According to r²SCAN+rVV10, a surface Mo atom (bonded to O and 10 Mo, and to C of the adsorbate; 1.1 Å below the adsorbate-free surface's top heavy atom) beside reacted Hf(MeCp)2Me(OMe) (split into C13H17HfO (on Mo and O) and CH3 (on Mo)) on Mo(110) surface with a 1/2 ML (2×1) oxygen overlayer in threefold sites (coverage 0.55 per nm²) (remark: other products may be lower) has a bond length Mo-O of 2.08 Å, a shortest bond length Mo-Mo of 2.57 Å, a longest bond length Mo-Mo of 3.24 Å and a bond length Mo-C (to the adsorbate) of 2.25 Å.

At the HSE06 on r²SCAN geometries level, a Zn atom (bonded to 4 O; 3.64 Å from the defect) at an O vacancy holding two H (charge 0; as two H on metals; the missing O was bonded to 2 In and 2 Zn; nearest metals In at 2.1 Å, Zn at 2.2 Å, Zn at 2.4 Å, In at 2.8 Å and Zn at 3.0 Å) in amorphous indium zinc oxide with an atomic In:Zn ratio of 1:2 (remark: such values missed their lab check; a learned potential made the glass; includes a lasting rearrangement of the glass; the sign means little, as η is near 1) shows a quadrupole coupling C_Q of ⁶⁷Zn of -12.4 MHz.

According to optB88-vdW//rev-vdW-DF2, the reaction Mo(C6H6)2(g) + 13 NH3(g) → MoN(s) + 12 HCN(g) + 39/2 H2(g) (remark: this method missed its lab check, putting depositions too far uphill) has an electronic reaction energy of 22.66 eV, a reaction free energy with each gas at 1 bar (200 °C) of 6.90 eV, a reaction free energy with each gas at 1 bar (300 °C) of 4.55 eV and a reaction free energy with each gas at 1 bar (400 °C) of 2.15 eV.

At the HSE06 on r²SCAN geometries level, an O atom (bonded to 3 Ga; 2.32 Å from the defect) at an O vacancy holding two H (charge 0; as two H on metals; the missing O was bonded to 2 Ga and 1 Zn; nearest metals Zn at 1.7 Å, Ga at 2.3 Å, Ga at 2.3 Å, Zn at 3.4 Å and Ga at 3.4 Å) in amorphous gallium zinc oxide with an atomic Ga:Zn ratio of 1:2 (remark: such values missed their lab check; a learned potential made the glass) shows a quadrupole coupling C_Q of ¹⁷O of 5.27 MHz.